Simulation summary

Ti3Co2Si3 (Cmcm) / DFT (PBE) / electronic DOS in a window of about ±0.4 eV centered on the Fermi energy: 0.809 states/eV per atom
Hf<sub>2</sub>ZrTiN<sub>4</sub> (Pmm2) / DFT (PBE) / electronic DOS in a window of about ±0.4 eV centered on the Fermi energy: 0.349 states/eV per atom
Heusler TiRu2Al (Fm-3m), V substituting for Ti, 1 in 8 / DFT (PBEsol) (remark: doubtful) / electronic DOS in a window of about ±0.4 eV centered on the Fermi energy: 0.670 states/eV per atom
IrPtO<sub>4</sub> (P-3m1), chlorine substituting for oxygen (next to 3 Pt), 25% Cl doping, -1.6% biaxial strain in the (0001) plane / PBE+D3(BJ) / electronic DOS in a window of about ±0.4 eV centered on the Fermi energy: 0.931 states/eV per atom
TiNbAl<sub>6</sub> (Cmmm) / DFT (PBEsol) / electronic DOS in a window of about ±0.4 eV centered on the Fermi energy: 0.325 states/eV per atom / ΔE<sub>mix</sub> vs. I4/mmm NbAl<sub>3</sub> and I4/mmm TiAl<sub>3</sub>: 1.058 meV atom⁻¹
HfTi<sub>7</sub>Si<sub>8</sub> (Pm), aluminum substituting for silicon (site 8 of 8), dopant: Al, 6.25% / DFT (PBEsol) / electronic DOS in a window of about ±0.4 eV centered on the Fermi energy: 0.406 states/eV per atom
rock-salt HfC (Fm-3m), neutral hafnium-site vacancy, 32-atom supercell / DFT-LDA / electronic DOS in a window of about ±0.4 eV centered on the Fermi energy: 0.247 states/eV per atom
CoAg (R-3m) / WC / electronic DOS in a window of about ±0.4 eV centered on the Fermi energy: 1.118 states/eV per atom / spin polarization near the Fermi level: -72.03 % / maximum atom-resolved spin moment: 1.718 μ_B
Ta3B4 (Immm), Zr substituting for Ta (12-fold site), 1 in 15 / SCAN / electronic DOS in a window of about ±0.4 eV centered on the Fermi energy: 0.245 states/eV per atom
La<sub>2</sub>Al<sub>2</sub>I (P6<sub>3</sub>/mmc), neutral iodine self-interstitial, 40-atom supercell / r2SCAN+D3(BJ)-ATM / electronic DOS in a window of about ±0.4 eV centered on the Fermi energy: 0.446 states/eV per atom
Mn2FeCo3P3 (Amm2) / r2SCAN meta-GGA (remark: doubtful: the average over energy may be far from the value at the Fermi level itself, and can even change the other way) / electronic DOS in a window of about ±0.4 eV centered on the Fermi energy: 0.400 states/eV per atom / spin polarization near the Fermi level: -41.99 %
TaNb<sub>2</sub>N<sub>3</sub> (Amm2) / DFT (PBEsol) / electronic DOS in a window of about ±0.4 eV centered on the Fermi energy: 0.143 states/eV per atom